cubic indium nitride (space group F-43m, no. 216), V_N, in equilibrium with the phases into which the crystal would decompose; r²SCAN with HSE06 band edges; formation energy (charge +1, Fermi level at VBM): -0.07 eV; formation energy (charge 0, Fermi level at VBM): 0.39 eV
sulvanite-type copper niobium sulfide, F_S, in the growth that favours it most; r²SCAN with HSE06 band edges; formation energy (charge +1, Fermi level at VBM): 0.50 eV; formation energy (charge 0, Fermi level at VBM): 2.25 eV; formation energy (charge -1, Fermi level at VBM): 4.75 eV
orthorhombic As4 Ca3 In2 (space group Pnnm, no. 58), In_i, in the growth that favours it most; r²SCAN+rVV10 with HSE06 band edges; formation energy (charge +3, Fermi level at VBM): 1.46 eV; formation energy (charge +2, Fermi level at VBM): 1.67 eV; formation energy (charge +1, Fermi level at VBM): 1.97 eV; formation energy (charge 0, Fermi level at VBM): 2.84 eV
trigonal ordered Mg0.5Hg0.5Se (space group P3m1, no. 156), H_i, in the growth that favours it most; r²SCAN+rVV10 with HSE06 band edges; formation energy (charge +1, Fermi level at VBM): 0.57 eV; formation energy (charge 0, Fermi level at VBM): 1.71 eV; formation energy (charge -1, Fermi level at VBM): 3.06 eV